Simulation summary

GGA-PBEsol gives orthorhombic V2RuB2 in No. 59 a mass density of 7.60 g/cm^3, a decomposition energy ΔEd (compound minus competing phases) of 61 meV atom⁻¹ and a DOS at the Fermi level of 0.39 per eV per atom.
r²SCAN gives orthorhombic SnSe2(100) surface in No. 62 a surface energy per unit area of 0.17 J m⁻².
HSE06 predicts that monoclinic fergusonite LuNbO4 has a computed smallest direct gap of 5.32 eV and a computed SOC-corrected band gap of 5.23 eV.
r2SCAN+rVV10 predicts that monoclinic LaBi2SbS6 in No. 11 has an atomic volume of 26.0 Å3/atom.
r²SCAN predicts that tetragonal KPt4Zn2 in No. 123 has an atomic volume of 19.6 Å3/atom.
r2SCAN, from the Fermi surface gives rhombohedral CrFe3Co4 in No. 166 a directionally averaged Drude plasma energy of 1.70 eV.
r²SCAN gives Lu3SnNb3WO16 in P2 a ΔHf of -3.03 eV atom⁻¹.
HSE06 predicts that monoclinic BaGeSi5N8 in No. 9 has a computed smallest direct gap of 4.71 eV, a computed SOC-corrected band gap of 4.65 eV, a mass density of 4.18 g/cm^3 and a decomposition energy ΔEd (compound minus competing phases) of 17 meV atom⁻¹.
DD-r2SCANH with spin-orbit coupling gives cubic SnGeClF3 in No. 198 a DD-r²SCANH direct–fundamental gap difference Eg,dir − Eg of 0.00 eV.
r²SCAN predicts that CaTh2Sb3 in Immm has a computed band gap of 0.00 eV.
HSE06 gives orthorhombic Ba2TiO4 in No. 62 a magnetization M of 0.00 μ_B/atom.
r²SCAN gives the (001) surface of Ta3B4As2 in Immm a workfunction of 4.24 eV.
r²SCAN predicts that the (20-21) surface of SrZrN2 in P63/mmc (remark: may be polar) has a surface energy per unit area of 1.33 J m⁻².
r²SCAN gives Ta2ReGe in P4/nmm a bulk modulus B0 of 220 GPa.
r²SCAN predicts that tetragonal Ti7RuRh5Hg2 in No. 107 has a bulk modulus B0 of 153 GPa.
r²SCAN gives monoclinic NiTi2Te4 in No. 13 a ΔHf of -0.64 eV atom⁻¹.